Computed values

Calculations on Sc₂GaN₃ (space group P2/m) with PET-OMAD-S (machine-learned potential) yield a formation energy of -1.41 eV per atom. With PET-OMat-S (machine-learned potential), we obtain for Ti₂Pd₂Au₂InAl (space group P4̄m2) a formation energy of -0.54 eV per atom. Calculations on Sr₃CaGa₂ (space group P4/mmm) with SevenNet-0 (machine-learned potential) yield a formation energy of -0.22 eV per atom. With LAK, we obtain for ZrCr₂Mn (space group F4̄3m) (remark: doubtful: a missing or small moment may come from starting with too little spin, or none) a formation energy of 0.74 eV per atom. Calculations on SrHfNbVO₈ (space group Cm) with MS2 (remark: doubtful: it includes the strain energy of another functional's geometry) yield a formation energy of -2.89 eV per atom. With HSE06, we obtain for ZrPd₂Ga (space group Fm3̄m) a formation energy of -0.89 eV per atom. With LDA, we obtain for Tl₂SnMg₂Te₄ (space group C2/m) (remark: doubtful: it includes the strain energy of another functional's geometry) a formation energy of -0.42 eV per atom. With r2SCAN, we obtain for ZnSnTeO6 (space group P312) a formation energy of -1.40 eV per atom. With LDA, we obtain for La₃Tl₂Ga (space group P3̄m1) a formation energy of -0.50 eV per atom. With PBEsol, we obtain for Zn5SSe3Te (space group R3m) a formation energy of -0.62 eV per atom. With SevenNet-l3i5 (machine-learned potential), we obtain for BaNiZnAs₂ (space group I4̄m2) a formation energy of -0.60 eV per atom. Calculations on MgZn₅O₆ (space group P3m1) with r2SCAN+D3(BJ) (remark: doubtful: it includes the strain energy of another functional's geometry) yield a formation energy of -1.85 eV per atom. With PBEsol, we obtain for CoRh (space group Amm2) a formation energy of 0.07 eV per atom. With WC, we obtain for KLuO₂ (space group R3m) (remark: doubtful: it includes the strain energy of another functional's geometry) a formation energy of -2.77 eV per atom. With r2SCAN, we obtain for HfInSe2 (space group R-3m) a formation energy of -1.08 eV per atom. With optB88-vdW, we obtain for Li₂CdGeS₂Se₂ (space group C2) a formation energy of -0.91 eV per atom. Calculations on SrMgBeN₂ (space group I4mm) with HSE06 yield a formation energy of -0.59 eV per atom. Calculations on LaGaSe₂ (space group Pmn2₁) with PBEsol yield a formation energy of -1.39 eV per atom. Calculations on AgTlSiSe₄ (space group I4̄) with PBEsol yield a formation energy of -0.28 eV per atom. Calculations on CsNa₂BiBr₆ (space group R3) with r2SCAN+D3(BJ)-ATM yield a formation energy of -1.63 eV per atom. Calculations on Ti4VIr3 (space group I4/mmm) with PBEsol yield a formation energy of -0.76 eV per atom. Calculations on LaNb₂Ru₃ (space group P4/mmm) with vdW-DF3-opt2 (remark: doubtful: it includes the strain energy of another functional's geometry) yield a formation energy of -0.22 eV per atom. With PBEsol, we obtain for Ti₂ZrNi (space group P4/mmm) a formation energy of -0.19 eV per atom. With PBEsol, we obtain for Pt₅Zn (space group Cmmm) a formation energy of -0.23 eV per atom.